r2SCAN predicts that Ti-doped Σ9 (221)[1-10] symmetric tilt grain boundary in bcc Mo (substituting for Mo 2.3 Å from the boundary plane, one solute atom per 0.89 nm²) (remark: this method missed its lab check) has a solute binding energy relative to a substitutional site in bulk Mo, negative if bound of 0.02 eV.